Calculated properties

At the r²SCAN+rVV10 with HSE06 band edges level, Si on Al's site in K3Al2As3 (P21/m) shows a (+1/0) charge transition level above the VBM of 1.53 eV, a (+1/0) charge transition level below the CBM of 0.56 eV, a (0/-1) charge transition level above the VBM of 1.67 eV and a (0/-1) charge transition level below the CBM of 0.42 eV.
According to HSE06, Nb<sub>Ti</sub> in sillenite TiBi<sub>12</sub>O<sub>20</sub> (remark: further charges may be stable) has a (+1/0) charge transition level above the VBM of 3.53 eV and a (+1/0) charge transition level below the CBM of 0.00 eV.